Calculations on a neutral Ni vacancy defect (next to 4 Co, 5 Ge and 4 Ni) in CoNiGe (Pmc21) (24-atom cell) with PBEsol yield a density of states within about 0.4 eV of the Fermi level of 0.865 states/eV per atom.

With AM05, we obtain for a neutral Co vacancy defect in CoCuAl6 (Pmmm) (32-atom cell) a density of states within about 0.4 eV of the Fermi level of 0.428 states/eV per atom.

Calculations on Sn2TiS4Se2 (C2/m) with r2SCAN+rVV10 (remark: doubtful: it includes the strain energy of another functional's geometry) yield a formation energy of -0.80 eV/atom.

Calculations on Y3ScAl4 (P4/mmm) with PET-OMat-S (machine-learned potential) yield a bulk modulus of 67 GPa.

Calculations on Zr4AuGaN2 (P-6m2) with PBEsol yield a volume of 15.9 Å³/atom.

With HSE06, we obtain for a neutral Rh antisite on the Ni site in LaRhNiGa2 (P4/nmm) (30-atom cell) a density of states within about 0.4 eV of the Fermi level of 0.418 states/eV per atom.

With PET-OMat-S (machine-learned potential), we obtain for RbTl2ClBr2 (Cm) a volume of 38.6 Å³/atom.

With PBEsol, we obtain for the (11-20) surface of SnGe4S4Te (R3m) (5.8 Å film) a surface energy of 0.38 J/m2.